Simulation summary

(0001) surface of β-Si3N4 terminated by OH (6.0 nm⁻²) and NH (6.0 nm⁻²), etch step (*N)2(*NH)Si(OH) + HF(g) + HF(g) → (*N)(*NH)SiF(OH) + *NH + HF(g) (HF breaking the Si-N back bond (to *N), with a second HF as the proton's relay), 1.50 nm² cell
functional: HSE06-D3(BJ)//r2SCAN+rVV10
remark: one edge is a state of the slab's back; the surface is metastable, as it has a lower form
computed HOMO–LUMO gap of the thin slab before the step, including surface states: 5.02 eV
energy of the highest occupied state of the initial slab, referenced to vacuum: -7.26 eV
slab conduction band minimum (CBM) including surface states, relative to vacuum, before reaction: -2.24 eV
computed post-step slab gap (thin slab, incl. surface states, free of gaseous products): 5.01 eV
vacuum-aligned highest occupied level of the product slab, free of gaseous products: -7.05 eV
vacuum-aligned lowest unoccupied level of the product slab, free of gaseous products: -2.04 eV

H-covered Si(110) with one adatom bound to each topmost Si, etch step (*Si)(*SiH)2Si(CH3) + H2O(g) → (*Si)(*SiH)Si(CH3)(OH) + *SiH2 (H2O breaking the Si-Si chain bond), 1.25 nm² cell
functional: HSE06-D3(BJ)//r2SCAN+rVV10
remark: its k-points omit Γ, so the gap may be too wide
computed HOMO–LUMO gap of the thin slab before the step, including surface states: 2.51 eV
energy of the highest occupied state of the initial slab, referenced to vacuum: -5.43 eV
slab conduction band minimum (CBM) including surface states, relative to vacuum, before reaction: -2.92 eV
computed electronic band gap of the thin slab in the transition structure, with surface states included: 2.45 eV
computed energy gap Eg of the thin slab with its surface states after reaction, before product desorption: 2.47 eV

low-cristobalite SiO2(101) carrying 4.9 single (Q³) SiOH groups per 100 Å², reaction O-Ti(C5H5)(NMe2)2* + H2O → O-Ti(C5H5)(NMe2)(OH)* + HNMe2 (co-reactant's ligand exchange; following O-H* + TiCp(NMe2)3 → O-Ti(C5H5)(NMe2)2* + HNMe2; the grafted Ti is bonded to one O of the surface), 1.63 nm² cell
functional: HSE06-D3(BJ)//r2SCAN+rVV10
computed HOMO–LUMO gap of the thin slab before reaction (including surface states): 4.35 eV
energy of the slab's highest occupied state with respect to vacuum prior to reaction: -5.98 eV
lowest unoccupied orbital energy of the unreacted slab on the vacuum scale: -1.63 eV
computed thin-slab band gap with surface states for the activated complex: 3.40 eV
computed E_LUMO − E_HOMO of the thin slab after the step (surface states counted, any volatile product removed): 4.07 eV
vacuum-aligned highest occupied eigenvalue of the slab in the final state without any gas-phase product: -5.98 eV